With r2SCAN, we obtain for Cl_Cu at the (112)[1-10] symmetric tilt grain boundary in θ-CuAl2 (Cu substitutional site, 0.7 Å off the boundary plane, 1 solute/0.83 nm²) (remark: not checked against measurements; the solute relaxes over 1 Å off that site) a segregation energy from its most stable form, off the lattice sites beside an empty Cu site, in bulk CuAl2 (negative if bound) of -0.81 eV.